First-principles data

Task: estimate the a dielectric-dependent hybrid + SOC result for KTa$_x$Nb$_{1-x}$O$_3$ (x = 0.5)/KNbO$_3$, (001) orientation, at the in-plane lattice constant of KTa$_{0.5}$Nb$_{0.5}$O$_3$ (remark: this method failed a lab check: barrier for electrons).
Answer: CBO (second layer − the first layer) -0.298 eV

Q: What does HSE06 + SOC give for AlAs$_{1-x}$Sb$_x$ (x = 0.5)/GaAs$_{1-x}$Sb$_x$ (x = 0.4375), (001) orientation, at the in-plane lattice constant of InP?
A: The CBO (second layer − the first layer) is -0.446 eV, the VBO (first layer − the second layer) is -0.430 eV, the theoretical band gap of the first layer is 1.57 eV and the theoretical band gap of the second layer is 0.690 eV.

Q: What does HSE06 + SOC give for Ge/Ge0.9375Sn0.0625 on Ge(001)?
A: The CBO (second layer − the first layer) is -0.0441 eV, the VBO (first layer − the second layer) is -0.126 eV, the theoretical band gap of the first layer is 0.716 eV and the theoretical band gap of the second layer is 0.546 eV.

Q: What does HSE06 + SOC give for Si$_{1-x}$Ge$_x$ (x = 0.15625)/Ge, (001) orientation, at the in-plane lattice constant of Si?
A: The CBO (second layer − the first layer) is 0.349 eV, the VBO (first layer − the second layer) is -0.895 eV, the theoretical band gap of the first layer is 1.00 eV and the theoretical band gap of the second layer is 0.455 eV.